DFT results

PBEsol predicts that orthorhombic ordered Mg₀.₄Cd₀.₆S (space group Imm2) (ε_biax = -1% in the (100) plane) has an elastic strain energy of 1.297 meV/atom and an average in-plane stress (tensile positive) of -0.868 GPa.
PET-OMAD-S (machine-learned potential) predicts that Ga6AlAsSb6 (space group Imm2) (+1% uniaxial strain along [100]) has an elastic strain energy of 0.660 meV/atom and a tension-positive uniaxial stress of 0.740 GPa.
LDA gives monoclinic AsTe₂ (space group C2/m) (+1.5% [001]/[010] shear strain) an elastic strain energy of 0.127 meV/atom and a shearing stress (τ) of 0.088 GPa.
PBEsol predicts that Ag8CuNi (space group Cmmm) (-3% biaxial strain in the (001) plane) (remark: doubtful) has an elastic strain energy of 13.65 meV/atom.
MACE-MPA-0 (machine-learned potential) predicts that cubic Sr₆AlFeO₂ (space group Fm3̄m) (-1% [111] uniaxial strain) has an elastic strain energy of 0.658 meV/atom and a tension-positive uniaxial stress of -0.749 GPa.
PBEsol gives tetragonal CuCd₂GaSe₄ (space group I4̄) ((110) plane strained biaxially by -3.6%, remaining dimensions unchanged) an elastic strain energy of 29.40 meV/atom and an average in-plane stress (tensile positive) of -5.726 GPa.
optB88-vdW gives trigonal Ga₃AlP₂As₂ (space group P3m1) (+0.8% [11̄00] uniaxial strain) an elastic strain energy of 0.486 meV/atom and a tension-positive uniaxial stress of 0.946 GPa.
PET-OMAD-S (machine-learned potential) gives BeGaAlSe4 (space group I-4) (-0.8% biaxial strain in the (001) plane) an elastic strain energy of 0.632 meV/atom and an average in-plane stress (tensile positive) of -0.583 GPa.
r2SCAN gives orthorhombic AlB₂PAs₂ (space group Imm2) (-1% [010] uniaxial strain) an elastic strain energy of 1.180 meV/atom and a tension-positive uniaxial stress of -2.357 GPa.
r2SCAN predicts that tetragonal Cu₂HgSnS₄ (space group I4̄2m) (ε_biax = -0.75% in the (001) plane) has an elastic strain energy of 0.542 meV/atom and an average in-plane stress (tensile positive) of -0.538 GPa.
LDA gives tetragonal BiSbOS₂ (space group P4/nmm) (ε_biax = +1.5% in the (001) plane) an elastic strain energy of 5.526 meV/atom and an average in-plane stress (tensile positive) of 2.967 GPa.
PET-OMat-S (machine-learned potential) predicts that trigonal MgCdHg₄Te₆ (space group P3m1) (ε_biax = +0.5% in the (0001) plane) has an elastic strain energy of 0.385 meV/atom and an average in-plane stress (tensile positive) of 0.339 GPa.
LDA gives Ga6P2As3Sb (space group P-4m2) (+3% biaxial strain in the (001) plane) an elastic strain energy of 14.39 meV/atom and an average in-plane stress (tensile positive) of 3.330 GPa.
SevenNet-l3i5+D3(BJ) (machine-learned potential) predicts that Ba2CuNiO4 (space group C2/m) (-1% biaxial strain in the (001) plane) has an elastic strain energy of 1.761 meV/atom and an average in-plane stress (tensile positive) of -1.797 GPa.
PBEsol gives Mg3BN3 (space group P4/mmm) (-2% biaxial strain in the (001) plane) an elastic strain energy of 8.063 meV/atom and an average in-plane stress (tensile positive) of -6.225 GPa.
MACE-MPA-0 (machine-learned potential) predicts that monoclinic Sc₄TiO₈ (space group C2/m) (ε_biax = -0.75% in the (010) plane) has an elastic strain energy of 1.035 meV/atom and an average in-plane stress (tensile positive) of -1.760 GPa.